Computed values

1. monoclinic hafnium oxide, Sn_Hf–H_i complex, charge -1, atom: Hf with 7 O at 2.06 to 2.31 Å and 1 H at 2.08 Å, 2.1 Å from the defect: PBEsol ΔSCF on r2SCAN geometries (remark: such values missed their lab check, which had only other elements; the frozen core may make Hf's shifts 10 to 20% too large) core-level Hf 4f binding-energy shift (relative to the perfect crystal) -0.46 eV
2. monoclinic HfO2(001) slab supported on non-crystalline SiO2, Hf atom (bonded to 6 O at 1.95 to 2.27 Å; 2.3 Å from the defect's centre; 1.4 Å into the monoclinic HfO2 from the interface) at an O vacancy (charge +2; 1.5 Å into the monoclinic HfO2 from the interface) in a stack: HSE06 ΔSCF (remark: atoms' shifts narrowly missed their lab check; one small model of the interface; the frozen core made Hf's shifts 21% too large in test molecules) core-level Hf 4f binding-energy shift (relative to the mean line inside the monoclinic HfO2 without the defect) 1.68 eV